DFT results

With r²SCAN, we obtain for rhombohedral Cs₃Ag₃P₂ (R3̄m) (remark: doubtful) a mean electron effective mass of 0.35 electron masses. Calculations on Li2InGaS4 (I-4) with PBEsol yield a mean electron effective mass of 0.31 electron masses.